Calculated properties

## GaAl2P3 [I-4m2, #119], P = 0.5 GPa
hybrid DFT (HSE06) results
calculated smallest direct gap: 2.619 eV

## Cs2Li2SeTe [P4mm, #99]
WC results
calculated smallest direct gap: 2.321 eV

## Rb4H4TeS3 [Cm, #8]
DD-PBE0 results
calculated smallest direct gap: 3.347 eV

## Be3ZnSe4 [P-43m, #215], biaxially strained by +1% in the (110) plane
hybrid DFT (HSE06) results
calculated smallest direct gap: 3.534 eV